{"formula": "Mg3P2O8(011)/hexagonal GaN(11-20) heterostructure", "xc": "r2SCAN+rVV10 with HSE06 band edges", "ΔE_v (Mg3P2O8 relative to GaN) [eV]": -2.56, "ΔE_c (Mg3P2O8 relative to GaN) [eV]": 1.48}
{"formula": "GaP(100)/MgTe(11-20) heterostructure", "xc": "r2SCAN+rVV10 with HSE06 band edges", "ΔE_v (GaP relative to MgTe) [eV]": 0.609, "ΔE_c (GaP relative to MgTe) [eV]": -0.291}
{"formula": "RbHoS2(0001)/SnF4(001) heterostructure", "xc": "r2SCAN+rVV10 with HSE06 band edges", "remark": "4f levels left out", "ΔE_v (RbHoS2 relative to SnF4) [eV]": 5.13, "ΔE_c (RbHoS2 relative to SnF4) [eV]": 2.74}
{"formula": "MgV2O6(001)/BaGeF6(01-12) heterostructure", "xc": "r2SCAN+rVV10 with HSE06 band edges", "ΔE_v (MgV2O6 relative to BaGeF6) [eV]": 2.62, "ΔE_c (MgV2O6 relative to BaGeF6) [eV]": -1.95}
{"formula": "Pb2ZrTiO6(100) [perovskite (110)]/BaSnO3(110) heterostructure, fit 2", "xc": "r2SCAN+rVV10 with HSE06 band edges", "ΔE_v (Pb2ZrTiO6 relative to BaSnO3) [eV]": 0.945}
{"formula": "La2Hf2O7(110)/LiTaO3(11-20) heterostructure", "xc": "r2SCAN+rVV10 with HSE06 band edges", "ΔE_v (La2Hf2O7 relative to LiTaO3) [eV]": 1.57, "ΔE_c (La2Hf2O7 relative to LiTaO3) [eV]": 2.23}
{"formula": "cubic C(100)/CaCN2(01-12) heterostructure", "xc": "r2SCAN+rVV10 with HSE06 band edges", "ΔE_v (C relative to CaCN2) [eV]": 1.80, "ΔE_c (C relative to CaCN2) [eV]": 2.25}
{"formula": "InP(110)/AgCoO2(10-10) heterostructure", "xc": "r2SCAN+rVV10 with HSE06 band edges", "ΔE_v (InP relative to AgCoO2) [eV]": 0.809, "ΔE_c (InP relative to AgCoO2) [eV]": -0.604}
{"formula": "SrCuAs(10-10)/MgO(100) heterostructure", "xc": "r2SCAN+rVV10 with HSE06 band edges", "ΔE_v (SrCuAs relative to MgO) [eV]": 3.65, "ΔE_c (SrCuAs relative to MgO) [eV]": -2.52}
{"formula": "Pm-3m Sr3BiN(110) on Pbcn CaNb2O6(010)", "xc": "r2SCAN+rVV10 with HSE06 band edges", "ΔE_v (Sr3BiN relative to CaNb2O6) [eV]": 4.81, "ΔE_c (Sr3BiN relative to CaNb2O6) [eV]": 0.249}
{"formula": "Fd-3m ZnAl2S4(100) on R-3c TeO3(01-12)", "xc": "r2SCAN+rVV10 with HSE06 band edges", "ΔE_v (ZnAl2S4 relative to TeO3) [eV]": 2.55, "ΔE_c (ZnAl2S4 relative to TeO3) [eV]": 2.82}
{"formula": "CaSO4(001)/GaP(110) heterostructure", "xc": "r2SCAN+rVV10 with HSE06 band edges", "ΔE_v (CaSO4 relative to GaP) [eV]": -2.94, "ΔE_c (CaSO4 relative to GaP) [eV]": 3.06}